{"formula": "Ba₆PbSn₂", "sg": "No. 189", "xc": "r2SCAN+rVV10", "bulk elastic modulus [GPa]": 24}
{"formula": "Ca3Ir4Si4", "sg": "I-43m", "xc": "DFT-PBE", "bulk elastic modulus [GPa]": 133}
{"formula": "Y2Ti2O5S2", "sg": "I4/mmm", "xc": "DFT-PBE", "bulk elastic modulus [GPa]": 132}
{"formula": "Nb₁₃Sb₃", "sg": "No. 202", "xc": "DFT-PBE", "bulk elastic modulus [GPa]": 170}
{"formula": "CsSbTeO6", "sg": "Imma", "xc": "DFT (r2SCAN)", "bulk elastic modulus [GPa]": 131}
{"formula": "W₂IrB₂", "sg": "No. 65", "xc": "DFT (r2SCAN)", "bulk elastic modulus [GPa]": 348}
{"formula": "V₂Fe₈C", "sg": "No. 65", "xc": "DFT (r2SCAN)", "bulk elastic modulus [GPa]": 172}
{"formula": "ScZrAsP", "sg": "No. 123", "xc": "DFT (r2SCAN)", "bulk elastic modulus [GPa]": 117}
{"formula": "cubic PbF₂", "xc": "DFT (r2SCAN)", "bulk elastic modulus [GPa]": 77, "experimental value": "bulk modulus = 60.17 GPa (fluorite, single crystal, 298 K, adiabatic, resonance)"}
{"formula": "CoPt₂O₃", "sg": "No. 5", "xc": "r2SCAN+U", "bulk elastic modulus [GPa]": 212}
{"formula": "Ni3PtZn4", "sg": "I4/mmm", "xc": "DFT (r2SCAN)", "bulk elastic modulus [GPa]": 176}
{"formula": "Ba₂Pt₉Ag₂Cd₆", "sg": "No. 166", "xc": "DFT (r2SCAN)", "bulk elastic modulus [GPa]": 120}
{"formula": "CuIrS₃", "sg": "No. 156", "xc": "DFT (r2SCAN)", "bulk elastic modulus [GPa]": 128}
{"formula": "MnAu₂", "sg": "No. 139", "xc": "DFT (r2SCAN)", "bulk elastic modulus [GPa]": 130}
{"formula": "TaMo₃B₂C₂", "sg": "No. 38", "xc": "DFT (r2SCAN)", "bulk elastic modulus [GPa]": 331}
{"formula": "Ni₆Ge₂Si", "sg": "No. 189", "case": "nonmagnetic calculation", "xc": "DFT (r2SCAN)", "bulk elastic modulus [GPa]": 186}